Simulation summary

crystal & case & functional & remark & result \\
\hline
amorphous SiO$_{2}$ with 4.1×10¹⁴ OH/cm² & reaction O-H* + Hf(OiPr)4 → O-Hf(OiPr)3* + iPrOH (Hf(OiPr)4 = tetraisopropoxohafnium) at a full inhibitor layer of bis(dimethylamino)dimethylsilane (bound by SiMe2(NMe2)2 + H* → SiC4H12N* + C2H7N; 2.1 per nm²), less one molecule per cell,, in-plane cell area 1.45 nm², pressure of the gas 10 Pa & transition-state theory on HSE06-D3(BJ)//r2SCAN+rVV10 & not checked against measurements; an unconfirmed saddle; crowded by its periodic images; one patch of a glass that a learned potential made; the reference layer relaxed to a lower form; the separated products may be too high; the slab has a lower form; with estimated vibrations & log10 of the site-normalized net reaction rate in s⁻¹ at 150 °C, with competing channels neglected 4.1; log10 of the site-normalized net reaction rate in s⁻¹ at 250 °C, with competing channels neglected 4.0; log10 of the site-normalized net reaction rate in s⁻¹ at 350 °C, with competing channels neglected 3.4 \\
amorphous Si$_{3}$N$_{4}$ with 4.3 NH$_{2}$ and 4.3 NH per 100 Å² of surface & reaction [C6H5O]* + MoO2Cl2 → Cl* + [C6H5O]MoO2Cl at a full inhibitor layer of phenol (bound by phenol → C6H5O* + H*; 1.7 per nm²), in-plane cell area 1.16 nm², pressure of the gas 10 Pa & transition-state theory on HSE06-D3(BJ)//r2SCAN+rVV10 & not checked against measurements; its edge-sharing tetrahedra may be unusually reactive; one patch of a glass that a learned potential made; the slab has a lower form; with estimated vibrations & log10 of the site-normalized net reaction rate in s⁻¹ at 250 °C, with competing channels neglected -6.8; log10 of the site-normalized net reaction rate in s⁻¹ at 400 °C, with competing channels neglected -4.0; log10 of the site-normalized net reaction rate in s⁻¹ at 550 °C, with competing channels neglected -3.3 \\
clean (0001) surface of ruthenium & reaction [C4H7O]* + Hf(MeCp)2Me(OMe) → Me* + [C4H7O]Hf(MeCp)2(OMe)* (Hf(MeCp)2Me(OMe) = methoxo(methyl)bis(methylcyclopentadienyl)hafnium) at a full inhibitor layer of butanal (bound by butanal → C4H7O* + ½ H2; 3.8 per nm²), less one molecule per cell,, in-plane cell area 1.57 nm², pressure of the gas 10 Pa & transition-state theory on rev-vdW-DF2//r2SCAN+rVV10 & not checked against measurements; an unconfirmed saddle; the product can fall back, so it assumes a further step that takes 1 s; with estimated vibrations & log10 of the site-normalized net reaction rate in s⁻¹ at 150 °C, with competing channels neglected -2.1; log10 of the site-normalized net reaction rate in s⁻¹ at 250 °C, with competing channels neglected -3.6; log10 of the site-normalized net reaction rate in s⁻¹ at 350 °C, with competing channels neglected -5.8 \\
amorphous HfO2 with 6.7 OH per nm² & reaction O-H* + HfCl4 → O-HfCl3* + HCl at a full inhibitor layer of butanethiol (bound by BuSH + OH* → C4H9S* + H2O; 3.3 per nm²), less one molecule per cell,, 1.19 nm² cell, gas at 10 Pa & transition-state theory on optB88-vdW//r2SCAN+rVV10 & not checked against measurements; an unconfirmed saddle; one patch of a glass that a learned potential made; the separated products may be too high; with estimated vibrations & log10 of the site-normalized net reaction rate in s⁻¹ at 150 °C, with competing channels neglected 3.5; log10 of the site-normalized net reaction rate in s⁻¹ at 250 °C, with competing channels neglected 4.1; log10 of the site-normalized net reaction rate in s⁻¹ at 350 °C, with competing channels neglected 4.1 \\